According to PET-MAD-S 1.6 (machine-learned potential), Tl2TaSCl5 (I4mm) (remark: without LO-TO splitting) has a highest Γ-point phonon frequency of 456 cm-1.

According to PET-MAD-S 1.6+D3(BJ) (machine-learned potential), MgCdHg2S4 (R3m) (remark: without LO-TO splitting) has a highest Γ-point phonon frequency of 366 cm-1.

At the HSE06 level, Ti2RhAl5 (C2/m) (remark: without LO-TO splitting) shows a highest Γ-point phonon frequency of 407 cm-1.

At the rVV10 level, C10H6I6N2O2 (P-1) (remark: without LO-TO splitting) shows a highest Γ-point phonon frequency of 3354 cm-1.

According to r2SCAN, CoNi3Al4 (P4/mmm) (remark: without LO-TO splitting) has a highest Γ-point phonon frequency of 397 cm-1.

According to PBEsol, Mg6CdAl (P4/mmm) (remark: without LO-TO splitting) has a highest Γ-point phonon frequency of 263 cm-1.

At the r2SCAN level, Ti2CrIr2NiGa2 (P-4m2) (remark: doubtful; without LO-TO splitting) shows a highest Γ-point phonon frequency of 295 cm-1.

According to r2SCAN, Pb2Pt2SSe3 (P4mm) (remark: without LO-TO splitting) has a highest Γ-point phonon frequency of 313 cm-1.

At the PBEsol level, Pb3S2Te (Immm) (remark: without LO-TO splitting) shows a highest Γ-point phonon frequency of 202 cm-1.

At the PBEsol level, Zr3Mo13 (Amm2) (remark: without LO-TO splitting) shows a highest Γ-point phonon frequency of 277 cm-1.

According to PBEsol, CsMg3ZnPAs2 (Pmm2) (remark: without LO-TO splitting) has a highest Γ-point phonon frequency of 324 cm-1.

At the PBEsol level, Pd5Ni7 (Cmmm) (remark: without LO-TO splitting) shows a highest Γ-point phonon frequency of 284 cm-1.

According to PET-OMat-S (machine-learned potential), RbMgCrF6 (P312) (remark: without LO-TO splitting) has a highest Γ-point phonon frequency of 523 cm-1.

At the SevenNet-0 (machine-learned potential) level, Bi2S2Te (I4/mmm) (remark: without LO-TO splitting) shows a highest Γ-point phonon frequency of 289 cm-1.

According to PET-OMat-S (machine-learned potential), Ta2CoCu (I4/mmm) (remark: without LO-TO splitting) has a highest Γ-point phonon frequency of 231 cm-1.

According to PBEsol, MgZrZn (P4/nmm) (remark: without LO-TO splitting) has a highest Γ-point phonon frequency of 237 cm-1.